Simulation summary

## ordered GeSTe0.5Se0.5 (P3m1, trigonal)
PBE+D3(BJ) results
mean density of states in a window of roughly ±0.4 eV centred on EF: 0.397 states/eV per atom